According to SCAN, ordered NbS0.5SeTe0.5 (#156) (31% unlike-species pairs, P3m1 ordering) (remark: doubtful: it includes the strain energy of another functional's geometry) has a configurational energy relative to the ordered P3m1 structure containing 8% unlike pairs of 0.968 meV/atom.
At the PET-OMAD-S (machine-learned potential) level, Mo2SSe2Te (P3m1) (P3m1 order with 4% unlike pairs) (remark: doubtful: it includes the strain energy of another functional's geometry) shows a configurational energy relative to the ordered P3m1 structure containing 8% unlike pairs of 3.391 meV/atom.